tetragonal O₃PbTi (+0.8% axial strain in the [001] direction) was studied in DFT-PBE, where its ΔE vs. the undeformed cell equals -0.018 meV atom⁻¹ and its uniaxial tensile stress (negative in compression) equals 0.225 GPa.

Within r2SCAN+D3(BJ), beta-O₇Si₂Y₂ [C2/m] (+1.5% axial strain in the [010] direction) is found to have a ΔE vs. the undeformed cell of 0.978 meV atom⁻¹ and a uniaxial tensile stress (negative in compression) of 1.632 GPa.

HgPbO3 [R32] (+2% biaxial strain in the (0001) plane, other dimensions held) was studied in DFT-r2SCAN, where its ΔE vs. the undeformed cell equals 10.77 meV atom⁻¹ and its mean in-plane normal stress in the tension-positive convention equals 6.001 GPa.

AlGaIn₂O₆ [R3] ((0001) biaxial strain, ε = -1.2%) was studied in DFT-PBEsol, where its ΔE vs. the undeformed cell equals 4.219 meV atom⁻¹ and its mean in-plane normal stress in the tension-positive convention equals -4.950 GPa.